| crystal | space group | system | theory | remark | result |
|---|---|---|---|---|---|
| NaCu2SiS2F3 | P-4 | (101) surface | DFT-r2SCAN | perhaps lowered by a distortion | surface energy σ 0.4 J m-2 |
| DyInI3Br | P2_1/c | - | DFT-HSE06 | 4f levels left out | calculated minimum direct band gap 3.16 eV; calculated electronic band gap Eg with SOC included 2.94 eV |
| Sr3W2O7 (strontium tungsten oxide) | I4/mmm | - | DFT-r2SCAN | - | maximum local moment m_max 0.60 Bohr magnetons; magnetic polarization J 0.00 T; absolute spin polarisation at the Fermi level 0.00 %; energy advantage of parallel spin alignment over the best alternative arrangement -51 meV per magnetic atom |
| Fe8Co3Au | P4/mmm | - | DFT-r2SCAN | - | maximum local moment m_max 3.04 Bohr magnetons; magnetic polarization J 2.25 T; absolute spin polarisation at the Fermi level 41 %; energy advantage of parallel spin alignment over the best alternative arrangement 57 meV per magnetic atom |